First-principles data

When antisite Si on the C sublattice paired with Mg incorporated on the Si sublattice in 4H-CSi (P6₃mc, #186) (on the quasi-cubic site of C and the quasi-cubic site of Si, net spin 0 μB at charge 0 and 1 μB at charge -1) is calculated with HISS (remark: such values missed their lab check), the vertical emission energy if radiative (electron capture at charge 0) is 1.64 eV, the vertical photoionization energy (electron release from charge -1) is 2.44 eV, the vertical emission energy if radiative (hole capture at charge -1) is 1.24 eV and the vertical photoionization energy (hole release from charge 0) is 2.04 eV.